First-principles data

At the DFT-LDA level, a 2D form of MoSeTe (space group No. 186) (3-layer-thick film) (remark: doubtful) shows a CBM depth below vacuum of 5.39 eV.